compound  symmetry  case  theory  CBM effective mass [m0]
monoclinic GeSiO4  C2, No. 5  +0.75% biaxial strain parallel to (001)  DFT (LDA)  0.62
trigonal Al3GaN4  P3m1, No. 156  -  DFT-PBE  0.28
matlockite-type BaFI  P4/nmm, No. 129  -  DFT-r2SCAN  0.48
monoclinic Pb5Ge3O8  Cm, No. 8  -  DFT (LDA)  0.63